{"formula": "amorphous In-Ga-Zn oxide (In:Ga:Zn = 1:3:6)", "case": "O vacancy (charge +1; the missing O was bonded to 3 In and 1 Zn; nearest metals In at 2.3 Å, Zn at 2.5 Å, In at 2.5 Å, In at 2.6 Å and In at 3.0 Å)", "xc": "LAK on r2SCAN geometries", "remark": "not checked against measurements; a learned potential made the glass; it may ionize in a larger cell; this form is never the stable one in HSE06", "rms EPR linewidth ΔB_rms (whole pattern, In, Ga and H hyperfine structure) [mT]": 320.4, "root-mean-square width of the entire electron spin resonance spectrum arising from indium, gallium and hydrogen hyperfine interactions (neglecting the nucleus that broadens it most) [mT]": 37.0, "fractional spin participation ratio in a supercell of approximately 150 atoms": 0.072}
{"formula": "molybdenum", "sg": "Im-3m", "case": "in uniaxial strain normal to (111), lateral lattice held", "xc": "r²SCAN", "true axial stress σt under 1.2% tensile strain [GPa]": 4.64, "true axial stress σt under 3% tensile strain [GPa]": 10.9, "true axial stress σt under 6% tensile strain [GPa]": 19.6, "true axial stress σt under 9% tensile strain [GPa]": 26.3, "true axial stress σt under 12% tensile strain [GPa]": 31.4}
{"formula": "amorphous indium-zinc oxide (1:2 In:Zn)", "case": "In atom (bonded to 5 O at 2.01 to 2.27 Å), defect-free, quenched sample 2", "xc": "r2SCAN with semicore states", "remark": "such values missed their lab check, which had only other elements; a learned potential made the glass", "¹¹⁵In quadrupole coupling C_Q (eQV_zz/h) [MHz]": -225}
{"formula": "single Cu adatom on a pseudomorphic monolayer Cu film on W(110)", "xc": "transition-state theory on r2SCAN+rVV10", "remark": "not checked against measurements; the added element's arrangement is assumed; the prefactor is assumed, and may be tenfold off; only a scale, as the barrier is under 3 kT", "atomic exchange rate per path, adatom with surface atom, at 25 °C [s⁻¹]": 6.4e+11, "atomic exchange rate per path, adatom with surface atom, at 100 °C [s⁻¹]": 8.1e+11, "atomic exchange rate per path, adatom with surface atom, at 250 °C [s⁻¹]": 1.1e+12, "atomic exchange rate per path, adatom with surface atom, at 400 °C [s⁻¹]": 1.2e+12}
{"formula": "c-[C(C(C)(CH2))CCHC(CH3)(O)CHCH]* + O* → c-[C(C(C)(CH2))CCC(CH3)(O)CHCH]* + OH* on Ru(10-11)", "xc": "rev-vdW-DF2", "remark": "the barrier may be too low, as DFT didn't follow the whole path", "C-H bond length in the transition state (breaking bond) [Å]": 1.53, "r(H···O) of the newly forming bond in the transition structure [Å]": 1.09, "magnitude of the imaginary frequency at the transition state in the rigid-slab approximation [cm-1]": 579, "net adsorbate charge at the transition state from Bader analysis [e]": -2.21, "ZPE difference between transition state and initial state [eV]": -0.08}
{"formula": "perovskite SrTiO3 with 3 Ba for Sr in 4 formula units", "case": "lowest arrangement found, (001) film at +3% biaxial strain, space group Pmm2, pseudocubic axes a ≤ b, single domain at 0 K and fixed strain", "xc": "GGA-PBEsol", "remark": "the same calculation in r2SCAN+rVV10 missed its lab check; for one orientation of the dopants; the cell is polar, so this may be a frozen ferroelectric's response; omits the quantum motion that keeps real SrTiO3 non-polar", "mean static relative permittivity": 46.1, "out-of-plane ε(0)": 72.7, "total (electronic + ionic) dielectric constant along a": 32.7, "static permittivity εb": 32.7, "static dielectric constant along c": 72.7}
{"formula": "oxygen interstitial close to the amorphous Al2O3/amorphous InGaZnO4 interface", "case": "5.3 Å into the amorphous InGaZnO4 from interface 2, bonded to 1 Ga + 1 O + 1 Zn at charge +2, bonded to 1 Ga + 2 In at charge -2", "xc": "HSE", "remark": "one site in one model; shallow levels aren't counted; the defect moves or rebonds away from this site; its depth differs with its charge", "lowest-formation-energy charge state with the Fermi level at the valence band edge of amorphous InGaZnO4 [e]": 2, "thermodynamically stable charge state for EF at the a-InGaZnO4 CBM [e]": -2}
{"formula": "bare W(110) vs. a-SiO2 (4.1 OH/nm²)", "case": "initial uptake of tetrakis(dimethylamido)zirconium after the inhibitor acetic acid (100 Pa; a full layer wherever it stays), precursor at 10 Pa", "xc": "transition-state theory on r2SCAN+rVV10 (no better than guessing on published processes)", "remark": "this method missed its lab check on sticking probabilities; first steps on ideal surfaces, not a film's selectivity; one patch of a glass that a learned potential made; the limits are for a further step that takes 1 s or no time; the slab has a lower form; this approach missed its lab check on selectivity; uptake on SiO2 is rough; uptake on W(110) is rough", "lower limit of log_10[R_uptake(W(110))/R_uptake(SiO2)] at 150 °C": -32.3, "lower limit of log_10[R_uptake(W(110))/R_uptake(SiO2)] at 250 °C": -26.5, "upper bound of log_10(r_W(110)/r_SiO2), r = uptake rate, at 150 °C": -23.6, "upper bound of log_10(r_W(110)/r_SiO2), r = uptake rate, at 250 °C": -19.5}
{"formula": "bare Cu(111) surface", "case": "ordered monolayer of the alkyne C12H5F17 (R-C≡CH → RCC* + ½ H2, R = 1H,1H,2H,2H-perfluorodecyl), 3.04 molecules per nm², 1 per cell", "xc": "rev-vdW-DF2", "remark": "this kind of calculation missed its lab check", "SAM thickness (uncoated surface's top atom to molecules' top atom, H atoms excluded) [Å]": 12.1}
{"formula": "a-TiO2 (4.1 OH/nm²)", "case": "reaction O-H* + SiMe2(NMe2)2 → O-SiMe2(NMe2)* + HNMe2 (SiMe2(NMe2)2 = bis(dimethylamino)dimethylsilane), 1.46 nm² cell, gas at 10 Pa", "xc": "transition-state theory on HSE06-D3(BJ)//r2SCAN+rVV10", "remark": "r2SCAN+rVV10 missed its lab check on sticking probabilities; one patch of a glass that a learned potential made; the saddle may be that of another motion", "activation energy for reaction out of the adsorbed state from the Arrhenius equation at 250 °C [eV]": 0.29, "log k (base 10, k in s⁻¹) for the surface reaction from the adsorbed state at 250 °C": 8.7, "log10 of the back-reaction rate constant in s⁻¹ at 250 °C": -2.2, "log10 γ (γ = reaction probability per collision) at 250 °C": -0.9}
{"formula": "tetragonal (P42/nmc) Hf0.5Zr0.5O2", "case": "clamped to the polar phase's (101) plane at +1% biaxial strain, in its own lowest orientation, one quasi-random Hf16Zr16O64 cell", "xc": "r²SCAN", "remark": "not checked against measurements", "calculated energy band gap [eV]": 4.81}
{"formula": "low-density amorphous structure of InGaZnO4 at 5.24 grams per cubic centimetre", "case": "Zn atom (bonded to 4 O; 3.08 Å from the defect) at interstitial H (charge +1; as a hydroxyl; nearest metals Zn at 2.6 Å, In at 2.6 Å, In at 2.7 Å, Zn at 2.9 Å and Zn at 3.1 Å)", "xc": "r²SCAN", "remark": "such values missed their lab check; a learned potential made the glass", "nuclear quadrupole coupling constant C_Q of ⁶⁷Zn [MHz]": 19.9, "asymmetry parameter η of the electric field gradient tensor": 0.11}
{"formula": "ordered Hf0.5Zr0.5O2", "sg": "Pc", "case": "F at the O position next to a H interstitial, an ordered alloy, in its lowest form at each charge", "xc": "r²SCAN", "remark": "not checked against measurements", "lowest eigenvalue of the elastic dipole tensor in charge state 0 (positive for lattice expansion) [eV]": -1.3, "intermediate principal elastic dipole component, charge 0 (sign convention: positive = expansive) [eV]": 3.5, "highest principal component of the elastic dipole tensor, P_max (charge state 0, positive for expansion of the host) [eV]": 8.2}
{"formula": "c-silicon", "case": "Te–vacancy pair, net spin 1 μB at charge +1 and 2 μB at charge 0", "xc": "HSE", "remark": "the spin is unsure; such energies were too low in their lab check", "vertical luminescence energy for conduction-band electron capture, initial defect charge +1 [eV]": 0.37, "Franck-Condon photoionization energy for electron release from charge 0 [eV]": 0.83, "vertical PL energy, valence band hole captured by the defect at q = 0 [eV]": 0.31, "optical ionization energy (vertical) for hole detrapping from charge +1 [eV]": 0.77}
{"formula": "free-standing (001) slab of tetragonal (P42/nmc) HfO2 with 8 cation layers", "case": "indexed on a 3.6 × 3.6 × 5.2 Å cell, with 2 H2O taken up on each face per 25 Å² cell", "xc": "LDA on r2SCAN+rVV10 geometries", "remark": "not checked against measurements; it may have no barrier to the lower form; only metastable", "energy with respect to the bulk monoclinic (P21/c) phase and isolated H2O at 0 K [meV per cation]": 56.2}
{"formula": "β-Si3N4(0001) with 6.0 NH2 and 6.0 NH per nm²", "case": "O atom (in C12H27HfO3; bonded to C and Hf; accepting an H bond from N; one of 3 alike) of the adsorbed product of the step N-H* + Hf(OtBu)4 → N-Hf(OtBu)3* + tBuOH, coverage 0.67 per nm²", "xc": "r2SCAN on r2SCAN+rVV10 geometries", "remark": "the product may have lower forms", "initial-state Bader charge of O (no core hole) [e]": -1.24, "Bader charge on O in the core-hole state, including the charge of the hole [e]": -0.73, "core-hole-induced increase in the adsorbate's Bader electron count (overestimates CT)": 0.15, "spread of the O 1s initial-state shifts across like atoms (highest minus lowest) [eV]": 0.12}